Simulation summary

When HgInGaTe4 (mercury indium gallium telluride) (I-4) (biaxial ε∥ = +2.25%, (001) plane) is calculated with PET-OMAD-S (machine-learned potential), the volume is 34 Å³ per atom.

When Hf5C2N3 (C2/m) (biaxial ε∥ = -3%, (001) plane) is calculated with MACE-MPA-0 (machine-learned potential), the volume is 11 Å³ per atom.